compound, case, theory, remark, Bader charge on the K atom [e], atomic volume of K from Bader analysis [Å^3], m_K [μB], distance between K and the closest atom [Å]
amorphous Cu₅₀Zr₅₀ with one Zr atom replaced by K, "sample mean, one value per site", DFT-r2SCAN, a learned potential made the glass, 0.55, 15.6, 0, 2.89